First-principles data

- molybdenum disilicide in I4/mmm, (001) cleavage with Co replacing Mo atoms at the fracture plane, C11b structure, 2.44 Co per nm² or 1 per 4 primitive cells of the plane, neutral cell, cut between atomic planes 1.33 Å apart, with Si outermost on both sides: r2SCAN cohesive stress at a rigid separation of 0.25 Å 26.2 GPa, cohesive stress at a rigid separation of 0.45 Å 32.8 GPa, cohesive stress at a rigid separation of 0.55 Å 33.3 GPa, cohesive stress at a rigid separation of 0.65 Å 32.8 GPa, cohesive stress at a rigid separation of 0.9 Å 28.2 GPa, cohesive stress at a rigid separation of 1.4 Å 15.2 GPa
- Ni(CO)4* dissociation into Ni(CO)3* and CO* on the Al/Ni-terminated NiAl(110) surface: harmonic transition-state theory on RPBE//rev-vdW-DF2 (remark: no saddle was found on the path) log10 of the reverse rate constant in s⁻¹ at 300 °C, per site at unit coverages 9.0, log10 of the fraction of gas-phase collisions with the surface that lead to reaction at 300 °C -1.1
- gallium(III) nitride in F-43m, in tension along [100], other stresses relaxed: r2SCAN transverse strain ε_⊥ orthogonal to [010] and the load under an applied tensile strain of 30% -5.3 %, transverse strain ε_⊥ orthogonal to [010] and the load under an applied tensile strain of 32.5% -5.4 %
- Nb diffusion along the Σ17 (530)[001] symmetric tilt grain boundary in bcc Mo: PBEsol (remark: the same calculation in r2SCAN missed its lab check) migration energy of the substitutional niobium–molybdenum vacancy complex along [001] 2.06 eV, migration energy of the substitutional niobium–molybdenum vacancy complex along [3-50] 2.06 eV, energy barrier for Nb interstitial or interstitialcy migration along [001] 1.45 eV